{"formula": "monoclinic Sr2Ni5Si4", "sg": "C2/m, no. 12", "xc": "DFT-r2SCAN", "ρλ product along the least favorable axis [×10⁻¹⁶ Ω m²]": 53.1}
{"formula": "monoclinic Ca2ReN3", "sg": "C2/c, no. 15", "xc": "DFT-r2SCAN", "ρλ product along the least favorable axis [×10⁻¹⁶ Ω m²]": 217}